Computed values

We ran GGA-PBEsol on the band of the antisymmetric N-H stretch of weakly hydrogen-bonded NH2 bonded to Si (one mode per cell) at the reacting site after the step N-H* + HfCl4 → N-HfCl3* + HCl on amorphous Si3N4 at surface coverages of 4.3 nm⁻² for NH2 and 4.3 nm⁻² for NH (A_cell = 1.2 nm²) (remark: not checked against measurements; one small patch, and a learned potential made the glass; the product may have lower forms) and found that its surface-normal component of the infrared intensity per cell is 0.1 km/mol.
When the band of the Si-N stretch of NH2 bonded to Si (4 modes per cell) at the reacting site before the step N-H* + MoO2Cl2 → N-MoO2Cl* + HCl on Si(100)-(2×1), with one NH2 and one H on each dimer, and every NH2 on the same side of the row (1.2 nm² cell) is calculated with GGA-PBEsol (remark: not checked against measurements; rough, from few k-points), the infrared intensity per cell, sum of the two in-plane polarizations is 130 km/mol.
We ran r²SCAN+rVV10 on the band of the symmetric C-H stretch of CH3 bonded to Al (one mode per cell) at the reacting site before the step O-AlMe(OiPr)* + H2O → O-Al(OH)(OiPr)* + CH4 (earlier: AlMe2(OiPr) monomer binds at O-H and loses Me as CH4) on OH-terminated amorphous InGaZnO4 (6.9 OH nm⁻²) (A_cell = 1.2 nm²) (remark: not checked against measurements; one small patch, and a learned potential made the glass) and found that its surface-normal component of the infrared intensity per cell is 9.5 km/mol.
When the band of the symmetric Ru-C stretch of CH bonded to two C and Ru (one mode per cell) at the reacting site before the step O-Ru(C5H5)* + H2O → O-Ru(OH)* + CpH (earlier: RuCp2 binds at O-H and loses Cp as CpH) on SiO2(101) (α-cristobalite, 4.9 single silanols/nm²) (A_cell = 1.6 nm²) is calculated with r²SCAN+rVV10 (remark: not checked against measurements; less sure, as it couples to atoms that were held), the surface-normal component of the infrared intensity per cell is 7.7 km/mol.
We ran GGA-PBEsol on the band of the skeletal bend at Mo bonded to Cl and five O (mixed with the antisymmetric Zr-O stretch of O bonded to Mo and two Zr; one mode per cell) at the reacting site after the step O-H* + MoO2Cl2 → O-MoO2Cl* + HCl on hydroxylated monoclinic ZrO2(001) slab carrying 7.5 bridging OH groups per square nanometer (A_cell = 1.1 nm²) (remark: not checked against measurements; the product may have lower forms; less sure, as it couples to atoms that were held) and found that its surface-normal component of the infrared intensity per cell is 2.4 km/mol.
We ran r²SCAN+rVV10 on the band of the symmetric Mo-F stretch of F bonded to three Mo (2 modes per cell) at the reacting site before the step WF4* → WF3* + F* (earlier: WF6 dissociates at its bond to F, then the fragment gives F to the face) on pristine Mo(110) (A_cell = 1.1 nm²) (remark: not checked against measurements) and found that its surface-normal component of the infrared intensity per cell is 5.1 km/mol.
When the band of the antisymmetric stretch of H bonded to Hf and Si (mixed with the symmetric stretch of H bonded to Hf and Si; the higher in wavenumber of 2 such; one mode per cell) at the reacting site after the step O-H* + SiH3(NSi2H6) → O-SiH3* + disilazane on hydroxyl-terminated monoclinic HfO2(-111) with 2.3 terminal and 2.3 bridged OH per nm² (A_cell = 1.3 nm²) is calculated with r²SCAN+rVV10 (remark: not checked against measurements; the product may have lower forms), the surface-normal component of the infrared intensity per cell is 39 km/mol.
When the band of the bend of CH bonded to two C and Cu (mixed with the bend of CH bonded to two C; the 3rd highest in wavenumber of 8 such; 2 modes per cell) at the reacting site after the step RuCp2 → Ru(C5H5)* + C5H5* on pristine Cu(111) (A_cell = 0.9 nm²) is calculated with GGA-PBEsol (remark: not checked against measurements; the product may have lower forms), the surface-normal component of the infrared intensity per cell is 0.0 km/mol.
We ran rev-vdW-DF2 on the band of the symmetric Si-O stretch of O bonded to C and Si (the lower in wavenumber of 2 such; one mode per cell) at the reacting site after the step O-H* + SiPh(OMe)3 → O-SiPh(OMe)2* + MeOH on surface-hydroxylated α-Al2O3(0001) with bridge-bonded OH at an areal density of 15.3 nm⁻² (A_cell = 1.4 nm²) (remark: not checked against measurements; the product may have lower forms) and found that its surface-normal component of the infrared intensity per cell is 0.7 km/mol.
We ran r²SCAN+rVV10 on the band of the antisymmetric Si-H stretch of SiH3 bonded to Si (one mode per cell) at the reacting site after the step SiH4(g) → SiH3* + H* (at the two atoms of one dimer (bare Si and bare Si)) on clean Si0.5Ge0.5(001)(2×1) (A_cell = 2.5 nm²) (remark: not checked against measurements; the product may have lower forms) and found that its surface-normal component of the infrared intensity per cell is 1.7 km/mol.
We ran r²SCAN+rVV10 on the band of the W-O stretch of O bonded to Mo and W (mixed with the Mo-O stretch of O bonded to Mo and W; one mode per cell) at the reacting site after the step MoO2Cl2 → MoO2Cl* + Cl* on bare W(110) (1.1 nm² cell) (remark: not checked against measurements; the product may have lower forms) and found that its surface-normal component of the infrared intensity per cell is 11 km/mol.
We ran GGA-PBEsol on the band of the symmetric C-H stretch of CH3 bonded to Si (3 modes per cell) at the reacting site after the step Ge-H* + SiMe3(NMe2) → Ge-SiMe3* + HNMe2 on H-terminated Ge(111) (one H per surface Ge atom) (A_cell = 1.2 nm²) (remark: not checked against measurements; the product may have lower forms) and found that its surface-normal component of the infrared intensity per cell is 6.4 km/mol.
When the band of the symmetric Si-Cl stretch of Cl bonded to Ru and Si (mixed with the Ru-Si stretch of Si bonded to three Cl and Ru; one mode per cell) at the reacting site after the step SiCl4 → SiCl3* + Cl* on pristine Ru(0001) (A_cell = 1.0 nm²) is calculated with rev-vdW-DF2 (remark: not checked against measurements; the product may have lower forms), the surface-normal component of the infrared intensity per cell is 1.0 km/mol.
When the band of the Al-O stretch of OH bonded to Al (mixed with the bend of OH bonded to Al; 3 modes per cell) at the reacting site before the step O-H* + SiMe3(NMe2) → O-SiMe3* + HNMe2 on AlN(10-10) with OH and H coadsorbed one per site on all first-layer Al and N atoms respectively (A_cell = 0.9 nm²) is calculated with GGA-PBEsol (remark: not checked against measurements), the surface-normal component of the infrared intensity per cell is 150 km/mol.
When the band of the S-H stretch of weakly hydrogen-bonded SH2 bonded to Zn (the 3rd highest in wavenumber of 4 such; one mode per cell) on H2S/zb-ZnS(110) (one molecule per top-layer Zn, 1/3 dissociated into SH and H) (A_cell = 1.2 nm²) is calculated with GGA-PBEsol (remark: not checked against measurements), the surface-normal component of the infrared intensity per cell is 35 km/mol.
We ran rev-vdW-DF2 on the band of the antisymmetric Hf-N stretch of N bonded to two C and Hf (mixed with the torsion of CH3 bonded to N; skeletal bend at N bonded to two C and Hf; 2 modes per cell) at the reacting site after the step C-H* + Hf(NMe2)4 → C-Hf(NMe2)3* + HNMe2 on H-terminated diamond(111) (one H per surface C atom) (A_cell = 0.9 nm²) (remark: not checked against measurements; the product may have lower forms; less sure, as it couples to atoms that were held) and found that its surface-normal component of the infrared intensity per cell is 0.0 km/mol.
We ran GGA-PBEsol on the band of the antisymmetric deformation of CH3 bonded to C (the higher in wavenumber of 2 such; one mode per cell) at the reacting site before the step Et* + H* → C2H6 (earlier: C2H6 dissociates at a bond to H) on bare Rh(111) (1.0 nm² cell) (remark: not checked against measurements) and found that its surface-normal component of the infrared intensity per cell is 0.1 km/mol.